Calculated properties

r²SCAN predicts that an H interstitial defect near the HfO$_2$–GaAs(110) interface (5.4 Å into the amorphous HfO2 from interface 1, the upper (110) face of GaAs against HfO2, bonded to 1 O at charge +1, bonded to 2 Hf at charge -1) (remark: one site in one model; one charge is only metastable; the same calculation in HSE06 missed its lab check) has a +1/-1 CTL relative to the GaAs VBM of -0.13 eV.
harmonic transition-state theory on r2SCAN+rVV10//rev-vdW-DF2 predicts that the dissociation of SiCl$_2$I$_2$* into SiClI$_2$* and Cl* on the Si-terminated HfSi(210) surface (lattice parameters b < c < a) (remark: the same calculation in rev-vdW-DF2 missed its lab check on barriers; a pose with a barely broken bond is lower; it probably has a faster way to split) has a log10 k$_f$(200 °C) in s⁻¹ of 10.4, a log10 k$_f$(300 °C) in s⁻¹ of 10.9 and a log10 k$_f$(400 °C) in s⁻¹ of 11.2.
r2SCAN+rVV10 predicts that Y/V co-substituted Pca2₁ Hf$_{0.5}$Zr$_{0.5}$O$_2$ (Y on 9.38% of cation sites, V on 9.38% of cation sites) (relaxed lattice parameters and positions (zero stress), one Hf$_{13}$Zr$_{13}$Y$_3$V$_3$O$_{64}$ SQS, no configurational averaging) (remark: the polar phase is strongly distorted) has an effective coordination number (ECN) of Y of 6.6, a mean interatomic distance from Y to its bonded neighbors of 2.268 Å, an effective coordination number (ECN) of Hf of 6.2, a mean interatomic distance from Hf to its bonded neighbors of 2.109 Å, an effective coordination number (ECN) of Zr of 6.3 and a mean interatomic distance from Zr to its bonded neighbors of 2.130 Å.
r2SCAN+rVV10 on rev-vdW-DF2 geometries predicts that an ordered monolayer of the aminosilane C16H37NSi (O-H* + R-SiMe2(NMe2) → O-SiMe2R* + HNMe2, R = dodecyl) on hydroxylated monoclinic HfO2(-111), with 2.3 terminal OH and 2.3 bridging OH per nm² (2.29 molecules per nm², 1 per cell) (remark: this kind of calculation missed its lab check; such changes were mostly too negative) has a ΔΦ (vacuum level shift, no band bending) of -0.37 eV.
r²SCAN predicts that vacancy-mediated potassium diffusion in Au in Fm-3m, no. 225 (Au-site substitutional–vacancy pair, vacancy also on the Au site) has a net atomic charge of K from Bader analysis, lowest-energy state of 0.73 e, a K magnetic moment in the lowest-energy configuration of 0 μ_B, a defect-induced volume change upon relaxation, lowest-energy state of 8.0 Å3 and a minimum K-Au distance in the ground state of 2.93 Å.
ωB97M-V/SMD//B3LYP-D4 with 12 explicit outer waters predicts that the deprotonation of [Ce(C$_{10}$H$_{13}$N$_2$O$_8$)(H$_2$O)$_2$] to [Ce(C$_{10}$H$_{12}$N$_2$O$_8$)(H$_2$O)$_2$]⁻ and H⁺ in aqueous solution (ligand, in any protonation state: ethylenediaminetetraacetate) (remark: this method missed its lab check; the method's mean absolute error on like measurements is 1.6 log units) has an acid dissociation constant (pKa) at 25 °C of 2.6 and a standard Gibbs energy of reaction (Δ$_r$G°) at 25 °C of 15.0 kJ/mol.
optB86b-vdW on r2SCAN geometries predicts that iridium at the silicon position in tantalum silicide TaSi$_2$ in P6$_2$22, no. 180 (remark: not checked against measurements) has an Ir impurity formation energy, referenced to bulk Ir and bulk Si of 0.88 eV.
r²SCAN gives an O atom (bonded to 1 In and 2 Zn; 3.57 Å from the defect) at an O vacancy holding one H (charge -1; as H on metal; the missing O was bonded to 2 In and 2 Zn; nearest metals Zn at 1.5 Å, In at 1.7 Å, Zn at 2.1 Å, In at 2.5 Å and In at 3.5 Å) in amorphous indium gallium zinc oxide with an atomic ratio of In:Ga:Zn = 2:1:3 (remark: such values missed their lab check; a learned potential made the glass; it may ionize in a larger cell; metals trap two of the electrons, and in HSE06 such forms are almost never as stable as charge +1) a ¹⁷O quadrupolar coupling constant C_Q of 3.18 MHz and an asymmetry parameter η of the electric field gradient tensor of 0.60.
r2SCAN+rVV10 predicts that (Sr, Si)-codoped w-GaN with Sr on 25% and Si on 25% of cation sites (relaxed lattice parameters and positions (zero stress), one Ga$_{24}$Sr$_{12}$Si$_{12}$N$_{48}$ SQS, no configurational averaging) (remark: the same calculation in HSE06 missed its lab check) has a calculated band gap (counting any defect levels) of 1.17 eV.
RPBE//r2SCAN+rVV10 gives the reaction CH3Cl(g) → CH3* + Cl* (dissociative adsorption; CH3 goes to the C atom and Cl to the Si atom) at two bonded surface atoms (bare Si and bare C) on otherwise H-terminated 4H-SiC(11-20) (simulation box cross-sectional area: 1.07 nm2) (remark: r2SCAN+rVV10 missed its lab check on barriers) a forward barrier from the adsorbed state of 0.73 eV, a transition-state energy relative to the separated reactants of 0.75 eV and a ΔE‡_rev of 3.12 eV.
harmonic transition-state theory on RPBE//rev-vdW-DF2 gives SiH$_3$Cl* → SiH$_2$Cl* + H* on F-precovered, Si-terminated tetragonal WSi$_2$(112) (16.9 F/nm²) (slab area 1.24 × 10⁻¹⁴ cm² per cell) (remark: the surface itself rearranges; the layer has a lower arrangement that the search missed; the barrier may be too high, as the path starts above the reactants' lowest state; the layer rearranges into a higher form than its reference, and a lower one may exist; may include a further rebuilding of the surface; the reactant is unbound in this method, so this means little) a log10 k$_f$(200 °C) in s⁻¹ of -23.3, a log10 k$_f$(300 °C) in s⁻¹ of -17.3 and a log10 k$_f$(400 °C) in s⁻¹ of -13.1.
r²SCAN predicts that Cl trapped at a vacancy of Ti in Ti2AlC in P63/mmc (Cl next to 3 Ti, one Al atom moved from its own site to a site of Ti) has a Bader charge on Cl of -0.91 e and a Bader atomic volume of chlorine of 22.2 Å3.
LAK ΔSCF on r2SCAN geometries gives an O atom (neighbours Ga at 1.81 Å (which has 4 O), In at 2.11 Å (6 O), In at 2.15 Å (5 O)) in amorphous indium gallium zinc oxide with an atomic ratio of In:Ga:Zn = 2:3:1 (quenched, defect-free, sample ID 8) (remark: not checked against measurements; a learned potential made the glass) a core-electron binding energy shift ΔCEBE of O 1s from the O mean in the defect-free film of 0.13 eV.
r2SCAN+rVV10 predicts that an M-phase (P21/c) ZrO$_2$ (-111) film with 6 layers of metal ions and vacuum on both sides (both faces carrying 2 H$_2$O each, Gd-doped (2 Gd for Zr, 1 V_O) per 44 Å² cell, dopants in the outermost cation plane) (remark: not checked against measurements) has an average bond-vector change from doping in cation layer 1, counting from the doped side of 0.39 Å, an average bond-vector change from doping in cation layer 2, counting from the doped side of 0.08 Å, an average bond-vector change from doping in cation layer 3, counting from the doped side of 0.03 Å, an average bond-vector change from doping in cation layer 4, counting from the doped side of 0.01 Å, an average bond-vector change from doping in cation layer 5, counting from the doped side of 0.00 Å and an average bond-vector change from doping in cation layer 6, counting from the doped side of 0.01 Å.
r²SCAN predicts that an O atom (bonded to 2 In and 1 Ga at 1.83 to 2.15 Å) in In-Ga-O in the amorphous phase (In:Ga at. ratio 2:1) (quenched, defect-free, sample ID 3) (remark: such values missed their lab check; a learned potential made the glass) has a ¹⁷O quadrupolar coupling constant C_Q of 3.64 MHz and an asymmetry parameter η of the electric field gradient tensor of 0.48.
HSE gives N on O's site near the interface of amorphous Al2O3 on amorphous InGaZn4O7 (1.0 Å into the amorphous InGaZn4O7 from interface 1, at a site bonded to 1 Al + 2 Ga + 1 Zn) (remark: one site in one model; a metastable level; this method missed its lab check) a trap energy E$_T$ − E$_V$ for the 0/-1 transition, with respect to the a-InGaZn$_4$O$_7$ valence band of 1.25 eV, an E$_{CBM}$(a-InGaZn$_4$O$_7$) − ε(0/-1) of 1.22 eV, a trap energy E$_T$ − E$_V$ for the 0/-1 transition, with respect to the a-Al$_2$O$_3$ valence band of 1.08 eV and an E$_{CBM}$(a-Al$_2$O$_3$) − ε(0/-1) of 4.36 eV.
HSE gives a zirconium–fluorine defect pair ($\mathrm{Zr_{La}}$–$\mathrm{F_{O}}$) in hexagonal La$_2$O$_3$ (ground-state configuration in each charge state) (remark: the supercell may bias an open shell's anisotropy; not checked against measurements) a lowest eigenvalue of the elastic dipole tensor in charge state +1, with the Fermi level at the VBM (positive for lattice expansion) of -4.3 eV, an intermediate principal value of the force dipole tensor (elastic dipole, positive for dilation of the crystal) in the +1 charge state, E$_F$ at the valence band top of -0.6 eV and a largest principal elastic dipole component, q = +1, Fermi level referenced to and set at the VBM (positive sign for lattice dilation) of 1.0 eV.
r2SCAN ΔSCF on r2SCAN+rVV10 geometries predicts that an F atom (bonded to Al of the surface) of reacted SF4 (split into F3S (on O) and F (on Al)) on bare, unpassivated (0001) surface of the α polymorph of Al$_2$O$_3$ (surface coverage 0.73 nm⁻²) (remark: its lab check passed, but had no case like this; other products may be lower) has a F 1s BE (vs. E$_{vac}$ of the adsorbate-free surface, one-point calibration to experiment) of 689.49 eV.
ωB97M-V//ωB97X-D3(BJ) gives gaseous TiEt4 (name: tetraethyltitanium) a Ti 3d component of the MO hosting the attached electron after geometry relaxation of the anion of 92 % and a root-mean-square radius of the excess electron's orbital at the optimized anion geometry of 1.2 Å.
r²SCAN gives a near-interface V_O–H complex for SiO$_2$ on Si$_{0.75}$Ge$_{0.25}$(001) pseudomorphically strained to Si (0.3 Å deep in Si$_{0.75}$Ge$_{0.25}$, measured from interface 1) (remark: one site in one model; not checked against measurements) an energy gain on capture of a free H atom (positive if bound) without change of the charge state 0 of 1.80 eV, an E$_b$ vs. free H atom (E$_F$ = E$_V$ of Si$_{0.75}$Ge$_{0.25}$, positive when bound) of 2.14 eV, an E$_b$ vs. free H atom (E$_F$ = E$_v$ + E$_g$/2 in Si$_{0.75}$Ge$_{0.25}$, > 0 if bound) of 1.85 eV and a binding energy relative to an isolated H atom with the Fermi level at the conduction band minimum of Si$_{0.75}$Ge$_{0.25}$ (positive = bound) of 1.95 eV.
rev-vdW-DF2 gives nitrogen in-diffusion at Ru(10-11) (N at 1.5 at./nm², from its strongest binding site on the surface to its strongest within 2.15 Å below it) (remark: this method missed its lab check) an overall classical barrier height (ZPE excluded) of 2.30 eV, a ΔZPE‡ of 0.01 eV and a kinetic prefactor (300 °C) of 4.5e+12 s⁻¹.
HSE gives a lithium–carbon defect pair ($\mathrm{Li_{i}}$–$\mathrm{C_{O}}$) in α-quartz O$_2$Si in P3$_2$21, no. 154 (charge 0, spin 1/2, about C1 symmetry, nucleus: Li with 4 O at 1.74 to 2.16 Å, part of the defect, 4.69 Å from the atom with the most spin) an a$_{iso}$(⁷Li) of -0.06 MHz, a lithium-7 axial hyperfine parameter (A∥ − a$_{iso}$)/2 of 0.27 MHz, an e²qQ/h for ⁷Li of 0.29 MHz, a η$_Q$ of 0.58 and a spin density integrated over the atom's Voronoi cell of 0.000 electrons.
r²SCAN gives the (111) surface of SrO in Fm-3m (17.9 Å slab, with a stepped cut in a cell of 7.30 × 7.30 Å at 60°, on one of the slab's two faces, for the O atom 1.33 Å below the outermost atom) (remark: may depend on the slab's thickness) a q$_{Bader}$ of -1.51 e and a closest O-Sr contact of 2.309 Å.
RPBE//r2SCAN+rVV10 gives the reaction HCl(g) → HCl(surface, split or whole) on initially clean amorphous InGaZnO$_4$ after adsorption of 12.0 HCl/nm² (periodic surface cell, 1.16 nm² in area) (remark: not checked against measurements; a rebuilt layer, which a real surface needn't reach; one patch of a glass that a learned potential made) a ΔE$_r$ averaged over coverage from 0 to this value of -1.06 eV and a ΔE$_r$ averaged over the coverage interval starting at 7.7 nm⁻² and ending at this coverage of -1.03 eV.